Calculations on the (10-10) surface of CrRh5 [P-62m] (12.0 Å film) with r2SCAN yield a surface energy γ of 2.9 J/m2.

Calculations on Ag-site Zn in orthorhombic Ag$_2$Cu$_3$Al$_8$ [Cmmm] (1 in every 4 substituted) with HSE06 yield a substitution energy E$_{sub}$ of 0.3 eV.

With HISS, we obtain for a (001)-oriented surface of cubic Ti$_3$Zn$_2$N [P4$_1$32] (thickness t = 10.1 Å) a theoretical band gap of 0.0 eV.

With HSE06, we obtain for the (110) surface of RuPt4Pd [P4/mmm] (5.8 Å film) an electronic density of states near the Fermi level (within about 0.2 eV) of 0.837 states/eV per atom.

With PET-OMAD-S (machine-learned potential), we obtain for tetragonal K$_2$CdSiTe$_4$ [I$\bar{4}$2m] a modulus of rigidity (Hill average) of 9.79 GPa, a Hill-averaged Young's modulus of 25.01 GPa, an elastic tensor component C$_{11}$ of 31.21 GPa, an elastic tensor component C$_{12}$ of 12.20 GPa, an elastic tensor component C$_{13}$ of 8.87 GPa and an elastic tensor component C$_{33}$ of 48.38 GPa.

Calculations on a (110)-oriented surface of orthorhombic CsHO [Pnma] (thickness t = 9.2 Å) with r2SCAN yield a valence band maximum below the vacuum level of 4.0 eV.

Calculations on a (10$\bar{1}$1)-oriented surface of rhombohedral V$_2$Pd$_2$C [R$\bar{3}$m] (thickness t = 9.8 Å) with r2SCAN yield an electronic density of states near the Fermi level (within about 0.2 eV) of 0.806 states/eV per atom.

With r2SCAN, we obtain for BaMgBi2 [P4/nmm] (remark: doubtful: it includes the strain energy of another functional's geometry) an E$_f$ of -0.8 eV atom⁻¹.

With HSE06, we obtain for Ca2Mg25Sc18Ru9 [Pm] (far pair) an electronic density of states near the Fermi level (within about 0.4 eV) of 0.341 states/eV per atom.

Calculations on a (11$\bar{2}$0)-oriented surface of hexagonal ordered V$_2$Ge$_{0.5}$Si$_{0.5}$N [P$\bar{6}$m2] (thickness t = 7.3 Å) with HSE06 yield a theoretical band gap of 0.0 eV.

With HSE06, we obtain for a neutral vacancy on the Mg sublattice in monoclinic ordered Mg$_{0.25}$Cd$_{0.5}$Hg$_{0.25}$S [Pm] (supercell size: 32 atoms, reference: pure elements) (remark: doubtful: it includes the strain energy of another functional's geometry) a defect formation enthalpy ΔH$_f$ of 6.9 eV.

Calculations on a sheet of InGe6Te8 [R-3] (1 layer) with HSE06 (remark: doubtful: it includes the strain energy of another functional's geometry) yield an E$_f$ of 0.0 eV atom⁻¹.

Calculations on monoclinic Hf$_4$Mn$_2$FeCo$_5$ [C2/m] with HSE06 (remark: doubtful: it includes the strain energy of another functional's geometry) yield a ΔE$_{mix}$ vs. R$\bar{3}$m Hf$_2$MnCo$_3$ and R$\bar{3}$m Hf$_2$MnFe$_3$ of -2.007 meV per atom.

With BLYP, we obtain for G-phase Ti$_6$Co$_7$Al$_{16}$ an electronic density of states near the Fermi level (within about 0.4 eV) of 0.758 states/eV per atom.

Calculations on a neutral Zr antisite on the Ga site in cubic ZrFeRhGa [F$\bar{4}$3m] (supercell size: 32 atoms, reference: pure elements) with LAK (remark: doubtful: it includes the strain energy of another functional's geometry) yield a defect formation enthalpy ΔH$_f$ of 2.1 eV.

With r2SCAN, we obtain for a neutral vacancy on the Ta sublattice (site 1 of 2) in orthorhombic ordered Ta$_{0.75}$Nb$_{0.25}$W [Pmmm] (supercell size: 32 atoms, reference: pure elements) a defect formation enthalpy ΔH$_f$ of 5.2 eV.

With LDA, we obtain for a neutral Zn-on-Sn antisite in Mg3ZnSn2O8 [Imm2] (28-atom cell) a theoretical widest DOS gap near the Fermi level E$_F$ of 2.052 eV and a theoretical E$_{LUMO}$ − E$_{HOMO}$ of 0.000 eV.

Calculations on Sb substituting for P (site 3 of 5) in GaAl5P5As [Pm] (1 in 10) with SCAN+rVV10 yield a theoretical widest DOS gap near the Fermi level E$_F$ of 1.282 eV and a theoretical E$_{LUMO}$ − E$_{HOMO}$ of 1.282 eV.

Calculations on a neutral vacancy on the Ni sublattice (site 2 of 2) in hexagonal FePdNi$_6$ [P$\bar{6}$m2] (24-site supercell) with HSE06 yield a maximum local spin moment of 3.430 Bohr magnetons.

Calculations on a neutral vacancy on the Rh sublattice (12-fold site) in monoclinic Rh$_3$PtGa$_2$ [P2/m] (supercell size: 24 atoms, reference: pure elements) with PBEsol yield a defect formation enthalpy ΔH$_f$ of 1.3 eV.

With HSE06, we obtain for a (010)-oriented surface of orthorhombic BaMg$_2$S$_3$ [Immm] (thickness t = 12.9 Å) a valence band maximum below the vacuum level of 5.4 eV.

Calculations on a neutral vacancy on the O sublattice in cubic Y$_3$AlO [Pm$\bar{3}$m] (40-site supercell) with LDA yield an electronic density of states near the Fermi level (within about 0.4 eV) of 0.601 states/eV per atom.

Calculations on Bi substituting for Ge in ZnGeAs2 [P-4m2] (1 in 8) with PET-OMAD-S (machine-learned potential) yield a substitution energy E$_{sub}$ of 0.9 eV.

With PBEsol, we obtain for Zr-site Hf in orthorhombic Zr$_2$Zn$_3$In$_3$ [Pmmm] (1 in every 8 substituted) a substitution energy E$_{sub}$ of 0.5 eV.

With r2SCAN, we obtain for a slab cut parallel to the (110) plane of ordered CoGa$_{0.5}$Al$_{0.5}$ (approximately 8 Å thick) a workfunction of 4.9 eV.

With PET-OMat-S (machine-learned potential), we obtain for rhombohedral AuSn$_2$Sb [R$\bar{3}$m] a modulus of rigidity (Hill average) of 25.82 GPa, a Hill-averaged Young's modulus of 67.07 GPa, an elastic tensor component C$_{11}$ of 91.00 GPa, an elastic tensor component C$_{12}$ of 38.91 GPa, an elastic tensor component C$_{13}$ of 40.68 GPa and an elastic tensor component C$_{33}$ of 78.46 GPa.

With HSE06, we obtain for a neutral vacancy on the Mo sublattice in orthorhombic molybdenum trioxide [Pnna] (O-rich limit, 32-atom supercell) (remark: doubtful: it includes the strain energy of another functional's geometry) a defect formation enthalpy ΔH$_f$ of 4.0 eV.

With HSE12, we obtain for rhombohedral Eu$_2$PBr [R$\bar{3}$m] a net magnetic moment μ of 3.5 μB/atom.

Calculations on trigonal In$_3$AlN$_3$P [P3m1] with r2SCAN yield a lattice parameter along the a axis of 3.559 angstrom and a cell length c of 11.95 angstrom.

Calculations on Pd-site Au (next to 4 La and 8 Pd) in tetragonal LaPd$_6$Bi [P4/mmm] (1 in every 24 substituted) with PBEsol yield a substitution energy E$_{sub}$ of 0.2 eV.

Calculations on Cu substituting for Ag in CaAg2In5 [Immm] (1 in 6) with HSE06 yield an electronic density of states near the Fermi level (within about 0.4 eV) of 0.271 states/eV per atom.

With HSE06, we obtain for a (110)-oriented surface of cubic LaYRhCu [F$\bar{4}$3m] (thickness t = 7.4 Å) (remark: doubtful) an electronic density of states near the Fermi level (within about 0.2 eV) of 0.644 states/eV per atom.